Task: estimate the SevenNet-l3i5 (machine-learned potential) result for Ga₂CS (space group I4̄2d, tetragonal).
Answer: volume per atom 16 Å³ per atom

Q: What does DFT (r2SCAN) give for ordered Zn₀.₅Cd₀.₅P₄ (space group P1̄, triclinic) (remark: doubtful: it includes the strain energy of another functional's geometry)?
A: The enthalpy of formation is -0.1 eV/atom.

Q: What does rev-vdW-DF2 give for H₄GeNCl₃ (space group R3, rhombohedral) (keeping the H₄SnNCl₃ lattice)?
A: The G_H is 4.11 GPa, the Young's modulus E in the Hill approximation is 9.89 GPa, the elastic tensor component C11 is 14.96 GPa, the elastic tensor component C12 is 5.92 GPa and the elastic tensor component C13 is 2.30 GPa.

Task: estimate the PET-OMat-S (machine-learned potential) result for CeY₂In₃ (space group P4/mmm, tetragonal).
Answer: incompressibility 51 GPa